{"compound": "(001)-oriented CaC2-type ytterbium dicarbide surface", "system": "outermost layer C, subsurface Yb", "method": "r2SCAN meta-GGA", "average surface stress (fxx + fyy)/2 (positive in tension) [N/m]": 1.0}
{"compound": "(102)-oriented ordered Mg₀.₂₅Zn₀.₇₅Te surface", "space_group": "I4̄2m", "system": "outermost layer MgZn₃Te₄, subsurface MgZn₃Te₄", "method": "r²SCAN+rVV10", "average surface stress (fxx + fyy)/2 (positive in tension) [N/m]": 0.3}
{"compound": "ZnSe (zinc selenide)", "space_group": "Fm3̄m", "system": "(110)-oriented surface, outermost layer ZnSe, subsurface ZnSe", "method": "r2SCAN meta-GGA", "average surface stress (fxx + fyy)/2 (positive in tension) [N/m]": 0.8}
{"compound": "(010)-oriented MgZr₃PdPt₂In₂ surface", "space_group": "Amm2", "system": "outermost layer Zr, subsurface Pt", "method": "r2SCAN meta-GGA", "average surface stress (fxx + fyy)/2 (positive in tension) [N/m]": 1.5}
{"compound": "(001)-oriented MnNbO₄ surface", "space_group": "C2/m", "system": "outermost layer O, subsurface O and MnO", "method": "r²SCAN+U", "average surface stress (fxx + fyy)/2 (positive in tension) [N/m]": 2.7}
{"compound": "(013)-oriented Mg₆GaGe₂ surface", "space_group": "Immm", "system": "outermost layer 3 Mg, subsurface GaGe₂", "method": "r2SCAN meta-GGA", "average surface stress (fxx + fyy)/2 (positive in tension) [N/m]": 0.8}
{"compound": "Ba3GeO5", "space_group": "P4/ncc", "system": "(100) surface, ending in Ba over O", "method": "r2SCAN meta-GGA", "average surface stress (fxx + fyy)/2 (positive in tension) [N/m]": 0.4}
{"compound": "(100)-oriented MnCu₄Sn surface", "space_group": "F4̄3m", "system": "outermost layer a half-occupied layer of Mn, subsurface 2 Cu", "method": "r2SCAN meta-GGA", "average surface stress (fxx + fyy)/2 (positive in tension) [N/m]": 0.1}
{"compound": "(101)-oriented CaNi₂Si₂ surface", "space_group": "I4/mmm", "system": "outermost layer a half-occupied layer of Ca, subsurface Ni", "method": "r2SCAN meta-GGA", "average surface stress (fxx + fyy)/2 (positive in tension) [N/m]": 0.8}
{"compound": "(210)-oriented SrGaAlTe₄ surface", "space_group": "P4/nbm", "system": "outermost layer Te, subsurface Sr (out of SrGaAl), Te, Te, GaAl (out of SrGaAl) and Te", "method": "r²SCAN+rVV10", "average surface stress (fxx + fyy)/2 (positive in tension) [N/m]": 0.2}
{"compound": "(010)-oriented In₃Se₂ surface", "space_group": "Fdd2", "system": "outermost layer In, subsurface Se", "method": "r²SCAN+rVV10", "average surface stress (fxx + fyy)/2 (positive in tension) [N/m]": 0.1}
{"compound": "YNi₂B₂C (yttrium nickel borocarbide)", "space_group": "I4/mmm", "system": "(112)-oriented surface, outermost layer B, subsurface YNi₂C", "method": "r2SCAN meta-GGA", "average surface stress (fxx + fyy)/2 (positive in tension) [N/m]": 1.9}
{"compound": "(0001)-oriented BaPdWO₆ surface", "space_group": "P312", "system": "outermost layer a half-occupied layer of Ba, subsurface 3 O", "method": "r2SCAN meta-GGA", "average surface stress (fxx + fyy)/2 (positive in tension) [N/m]": -0.5}
{"compound": "(110)-oriented SrNi₂B₂ surface", "space_group": "Cmcm", "system": "outermost layer 2 B, subsurface SrNi₂", "method": "r2SCAN meta-GGA", "average surface stress (fxx + fyy)/2 (positive in tension) [N/m]": 1.3}
{"compound": "(110)-oriented AgCuZnSiTe₄ surface", "space_group": "I4̄", "system": "outermost layer a half-occupied layer of AgCuTe₂, subsurface Te", "method": "r²SCAN+rVV10", "average surface stress (fxx + fyy)/2 (positive in tension) [N/m]": 0.7}
{"compound": "(101̄0)-oriented Co₅Ni surface", "space_group": "P6̄2m", "system": "outermost layer 2 Co, subsurface CoNi", "method": "r2SCAN meta-GGA", "average surface stress (fxx + fyy)/2 (positive in tension) [N/m]": 1.1}